v2-sregTM predicts that tetragonal AsCd4I2Sb (I-4, tetragonal) has a calculated smallest direct gap of 0.961 eV.
vdW-DF2 gives Hg2SSe (I-42d) a ΔEf of -0.23 eV/atom.
Experiment gives unstrained MgO (magnesia, Fm-3m) a band gap of 7.8 eV. WC gives rock-salt magnesium oxide (uniaxial strain ∥ [110]: +1.6%, transverse dimensions constant) a calculated smallest direct gap of 4.496 eV.
HSE06 predicts that WNb2Mo3 (Cmmm) has a ΔEf of -0.07 eV/atom.
PBEsol predicts that tetragonal BaCa2CuLa (P4/mmm, tetragonal) has an average DOS within approximately ±0.2 eV of the Fermi level of 1.200 states/eV per atom, a G_Hill of 13.49 GPa, an aggregate Young's modulus Y (VRH) of 34.17 GPa, a C11 of 46.25 GPa, a C12 of 9.07 GPa and a C13 of 14.51 GPa.
r2SCAN+D3(BJ) predicts that tetragonal AgCuHfMgTe4 (I-4, tetragonal) has a static dielectric constant ε0 of 10.3.
vdW-DF3-opt1 gives tetragonal MoTi2Zr (P4/mmm, tetragonal) a V/N of 17.5 Å^3/atom.
PBEsol predicts that cubic SiTi3 (Pm-3n, cubic) has a ρ of 4.730 g/cm3, a mean nearest-neighbour distance of 2.543 Å, a cell length a of 4.940 Å and a Ti-site bond length averaged over the 14 nearest neighbours of 2.870 Å.
HSE06 predicts that rhombohedral CCu3 (R-3c, rhombohedral) (at the lattice parameters of Ni3C) has an average DOS within approximately ±0.4 eV of the Fermi level of 0.362 states/eV per atom.
PBEsol gives orthorhombic Bi2Ca8N2SeTe (Amm2, orthorhombic) a V/N of 25.2 Å^3/atom.
HSE06 gives tiemannite (mercury selenide) ((111) plane strained biaxially by -3%, remaining dimensions unchanged) a strain energy of 20.82 meV per atom and an average in-plane stress (tensile positive) of -3.876 GPa.
r²SCAN gives hexagonal CN2Ta3 (P-62m, hexagonal) a ΔEf of -1.02 eV/atom.
PET-OMat-S (machine-learned potential) gives trigonal HgMg3Se2Te2 (P3m1, trigonal) a V/N of 31.2 Å^3/atom.
rMS-RPBEl predicts that tetragonal CaIr2Ti2 (I4/mmm, tetragonal) (P = 2.5 GPa) has a V/N of 19.2 Å^3/atom.
r²SCAN predicts that rhombohedral AlO3Ti (R-3, rhombohedral) (ε_biax = +0.5% in the (0001) plane) has a lowest zone-center optical phonon frequency (negative if imaginary) of -590.2 cm^-1.
WC predicts that cubic PdSiZr (F-43m, cubic) has a calculated smallest direct gap of 1.215 eV.
MACE-MPA-0+D3(BJ) (machine-learned potential) predicts that rhombohedral Ba3NiO4 (R-3c, rhombohedral) (ε_[11-20] = +1.2%, uniaxial) has a V/N of 18.9 Å^3/atom.
PET-MAD-S 1.6+D3(BJ) (machine-learned potential) gives Cs2SnCl5I (I4mm) a G_Hill of 7.41 GPa, an aggregate Young's modulus Y (VRH) of 18.81 GPa, a C11 of 23.88 GPa, a C12 of 6.52 GPa, a C13 of 10.71 GPa and a C33 of 18.47 GPa.
r²SCAN predicts that hexagonal Hf2N4VZr (P-6m2, hexagonal) (at the lattice parameters of Hf2ZrTiN4) has an average DOS within approximately ±0.2 eV of the Fermi level of 0.577 states/eV per atom.
PBEsol gives trigonal Ca2O3Sr (P-3m1, trigonal) a lowest zone-center optical phonon frequency (negative if imaginary) of 118.5 cm^-1, a ⟨ε∞⟩ of 3.886, a direction-averaged CLTE at 300 K of 12.43 ppm/°C, an α⊥c(300 K) of 12.53 ppm/°C, a linear thermal expansion coefficient parallel to the c axis at 300 K of 12.22 ppm/°C and a thermodynamic Grüneisen parameter γth at 300 K of 1.627.
r²SCAN predicts that orthorhombic AsBaF (Cmcm, orthorhombic) (ε_biax = +2% in the (001) plane) has a calculated Eg of 0.00 eV.
HSE06 predicts that cubic In2Pt (Fm-3m, cubic) has a ΔEf of -0.63 eV/atom.
PBEsol gives orthorhombic GeLa2Pd (Amm2, orthorhombic) a G_Hill of 21.85 GPa, an aggregate Young's modulus Y (VRH) of 58.90 GPa, a polycrystalline Poisson's ratio ν (Hill average) of 0.348, a longitudinal wave velocity of the polycrystalline aggregate of 3.544 km s⁻¹, a polycrystalline transverse sound velocity of 1.712 km s⁻¹ and a θD^el of 194.8 K.
r²SCAN predicts that In3Ga5Sb8 (I-4m2) has a ΔEf of -0.21 eV/atom.
PET-OMAD-S (machine-learned potential) predicts that Mg2ScWS5O (P1) has a polycrystalline transverse sound velocity of 3.059 km s⁻¹ and a θD^el of 388.8 K.
LDA predicts that L12 CrPd3 (Pm-3m, cubic) (ε_[001] = -1.5%, uniaxial) has a net spin moment of 0.00 μB/atom.
HSE06 predicts that tetragonal Al4RuZr5 (P4/mmm, tetragonal) has an average DOS within approximately ±0.2 eV of the Fermi level of 0.550 states/eV per atom.
r²SCAN predicts that W5Nb4 (C2/m) has a Nb-site bond length averaged over the 8 nearest neighbours of 2.804 Å.
PBEsol predicts that tetragonal BaCaTe2 (P4/mmm, tetragonal) has a ΔEf of -1.65 eV/atom.
LDA gives niobium germanium carbide MAX phase a V/N of 13.7 Å^3/atom.
r²SCAN predicts that cubic CaH2 (calcium hydride) (Fm-3m, cubic) has a bulk modulus of 46 GPa.
r²SCAN predicts that CaLaCu (Cmcm) has a V/N of 31.0 Å^3/atom.